Calculated properties

r2SCAN shifted to the HSE06 gap + spin-orbit coupling predicts that CaSn4Te5 [Immm] has a static index of refraction (electronic only) of 5.47, an ion-clamped dielectric constant of 29.9, an optical constant n at 589 nm of 3.46, a zero-frequency electronic birefringence Δn(0) of 0.882, a 589 nm birefringence of 0.662 and a direct absorption edge (α = 1 μm⁻¹) of 0.65 eV.